compound  system  theory  remark  segregation energy from a substitutional site in bulk Cu (negative if bound) [eV]
nickel at the Σ13 (510)[001] symmetric tilt boundary of face-centered cubic Cu  on the most open Cu site of the GB, 1 solute/0.98 nm²  r²SCAN  this method missed its lab check  0.27